DFT results

[optB88-vdW] ZrWN₂ [#187]: N(E) within ~0.2 eV of E_F = 0.400 states/eV per atom, average v_F = 5.773 10⁵ m/s
[r2SCAN] BaInPdCd [#160]: atomic volume = 28.8 Å^3/atom
[PBEsol] Y₃RhGa₃Si₂ [#189]: enthalpy of formation = -0.85 eV/atom
[SCAN] MoNi₂Al [#123], shear strain of +1.5% between the [110] and [001] directions: N(E) within ~0.2 eV of E_F = 0.765 states/eV per atom, average v_F = 3.701 10⁵ m/s
[MACE-MPA-0 (machine-learned potential)] Ba₂SnPbO₆ [#12]: enthalpy of formation = -2.08 eV/atom
[HSE06] Al₃BP₃N [#25]: enthalpy of formation = -0.46 eV/atom
[PBEsol] Na₂PbZnF₆ [#225]: conduction-band effective mass = 0.75 m_0
[rigid-ion Morse (force field)] Ruddlesden-Popper Ba₂ZrO₄ [#139] (remark: without LO-TO splitting): highest optical phonon frequency at Γ = 850 cm^-1